Simulation summary

Task: estimate the r2SCAN+D3(BJ) result for the (001) surface of Nb8V2Mo (space group C2/m) (10.6 Å film).
Answer: specific surface energy 3.2 J/m^2

Q: What does HSE06 give for a PtAg2(100) slab (space group P2/m, no. 10) (20.8 Å thick film) (remark: doubtful: it includes the strain energy of another functional's geometry)?
A: The specific surface energy is 1.0 J/m^2.

Q: What does r2SCAN give for the (100) surface of Au3In4Sb2 (space group Immm) (9.3 Å film)?
A: The specific surface energy is 0.5 J/m^2.

Task: estimate the r2SCAN+D3(BJ) result for an In2AlAs3(100) slab (space group C2, no. 5) (18.9 Å thick film).
Answer: specific surface energy 0.8 J/m^2

Q: What does PET-MAD-S 1.6 (machine-learned potential) give for a L12 TiIr3(111) slab (space group Pm-3m, no. 221) (4.4 Å thick film)?
A: The specific surface energy is 2.7 J/m^2.

Task: estimate the MS-PBEl result for an YScAs(100) slab (space group P4/nmm, no. 129) (6.1 Å thick film) (remark: doubtful: it includes the strain energy of another functional's geometry).
Answer: specific surface energy 1.1 J/m^2

Q: What does PBEsol give for a TbAg2Si2(100) slab (space group I4/mmm, no. 139) (4.1 Å thick film)?
A: The specific surface energy is 1.4 J/m^2.

Task: estimate the EAM (force field) result for the (111) surface of L12 TiAl3 (space group Pm-3m) (11.4 Å film).
Answer: specific surface energy 0.9 J/m^2